Simulation summary

Crystal  Symmetry  Theory  Median of the energy distribution of optical transitions [eV]
BiSbOS2  Cmc21, #36  TASK  4.914
BaGeN2  I-42d, #122  HSE06  8.137